Computed values

compound, case, theory, remark, result
free-standing rutile (P42/mnm) TiO2(100) slab with 6 cation layers, "double-sided adsorption, 3 NH3 per side per (2×2) cell of 54 Å²", r²SCAN+rVV10, not checked against measurements; sensitive to the arrangement of H, "absolute vacuum-level difference between the two surfaces 0.01 eV; change in ionization potential relative to the bare film (from the bulk VBM, averaged over both surfaces) -2.84 eV"
unsupported (-111) nanosheet comprising 5 cationic layers of m-HfO2 (P21/c), after adsorption of 3 H2O per 44 Å² on each of the two surfaces, r²SCAN+rVV10, not checked against measurements; sensitive to the arrangement of H, "absolute vacuum-level difference between the two surfaces 0.00 eV; change in ionization potential relative to the bare film (from the bulk VBM, averaged over both surfaces) -1.20 eV"
a free-standing (10-10) film of 6 cation layers cut from wurtzite (P63mc) ZnO, "2×1 cell, with 2 HF taken up on each face per 34 Å² cell", LDA on r²SCAN+rVV10 geometries, not checked against measurements; sensitive to the arrangement of H, absolute vacuum-level difference between the two surfaces 0.01 eV
"freestanding ZrO2 membrane with (001) faces and 6 cation layers, derived from the antipolar orthorhombic Pbca polymorph", "hkl in the 10.1 × 5.3 × 5.1 Å cell setting, 2 H2O/53 Å² adsorbed on each face", PBEsol on r²SCAN+rVV10 geometries, not checked against measurements; sensitive to the arrangement of H, absolute vacuum-level difference between the two surfaces 0.00 eV
a free-standing (100) film of 6 cation layers cut from monoclinic (P21/c) Hf0.5Zr0.5O2, "Hf and Zr in alternate planes, with 2 H2O taken up on each face per 27 Å² cell", PBEsol on r²SCAN+rVV10 geometries, not checked against measurements; sensitive to the arrangement of H, absolute vacuum-level difference between the two surfaces 0.00 eV
free-standing rutile (P42/mnm) SnO2(110) slab with 4 cation layers, "double-sided adsorption, 2 HCl per side per (2×1) cell of 43 Å²", r²SCAN+rVV10, not checked against measurements; sensitive to the arrangement of H, "absolute vacuum-level difference between the two surfaces 0.00 eV; change in ionization potential relative to the bare film (from the bulk VBM, averaged over both surfaces) -0.15 eV"